We ran r2SCAN+rVV10 on Np3PaCs4S12 [No. 229] and found that its electrons per atom (filled shells, Np 5f) is 3.9, its band centre from the Fermi level (filled shells, Np 5f) is -1.40 eV, its electrons per atom (filled shells, S 3p) is 4.5 and its band centre from the Fermi level (filled shells, S 3p) is -2.16 eV.
We ran r2SCAN on Y2La3Ge3 [No. 193] and found that its electrons per atom (filled shells, Ge 4s) is 1.4, its band centre from the Fermi level (filled shells, Ge 4s) is -8.03 eV, its electrons per atom (filled shells, Ge 4p) is 3.1 and its band centre from the Fermi level (filled shells, Ge 4p) is -1.89 eV.
We ran r2SCAN on YPd2Zn5 [Immm] and found that its electrons per atom (filled shells, Y 4d) is 2.3, its band centre from the Fermi level (filled shells, Y 4d) is -2.13 eV, its electrons per atom (filled shells, Pd 4d) is 9.5, its band centre from the Fermi level (filled shells, Pd 4d) is -3.41 eV, its electrons per atom (filled shells, Zn 3d) is 10 and its band centre from the Fermi level (filled shells, Zn 3d) is -7.40 eV.
We ran r2SCAN on FeMnTiGe [No. 216] and found that its electrons per atom (filled shells, Ge 4s) is 1.4, its band centre from the Fermi level (filled shells, Ge 4s) is -10.06 eV, its electrons per atom (filled shells, Ge 4p) is 3.5 and its band centre from the Fermi level (filled shells, Ge 4p) is -4.22 eV.
When KRbTe5 [No. 8] is calculated with r2SCAN+rVV10, the electrons per atom (filled shells, Rb 4p) is 6.0, the band centre from the valence band top (filled shells, Rb 4p) is -11.47 eV, the electrons per atom (filled shells, K 3p) is 6.0, the band centre from the valence band top (filled shells, K 3p) is -14.52 eV, the electrons per atom (filled shells, Te 5s) is 1.9 and the band centre from the valence band top (filled shells, Te 5s) is -11.11 eV.
When TaRhNiO6 [No. 102] is calculated with r2SCAN+U, the electrons per atom (filled shells, O 2p) is 4.9 and the band centre from the valence band top (filled shells, O 2p) is -3.30 eV.
When SnCuLa2Se5 [No. 36] is calculated with r2SCAN+rVV10, the electrons per atom (filled shells, La 5d) is 1.8, the electrons per atom (filled shells, La 4f) is 0.2, the band centre from the Fermi level (filled shells, La 4f) is -2.07 eV, the electrons per atom (filled shells, Cu 3d) is 9.7, the band centre from the Fermi level (filled shells, Cu 3d) is -2.21 eV and the electrons per atom (filled shells, Sn 5s) is 1.7.
We ran r2SCAN+rVV10 on Sr(ClO4)2·4H2O [P-1] and found that its electrons per atom (filled shells, H 1s) is 0.3, its band centre from the valence band top (filled shells, H 1s) is -6.13 eV, its electrons per atom (filled shells, Cl 3p) is 1.4, its band centre from the valence band top (filled shells, Cl 3p) is -7.17 eV, its electrons per atom (filled shells, O 2p) is 4.8 and its band centre from the valence band top (filled shells, O 2p) is -2.72 eV.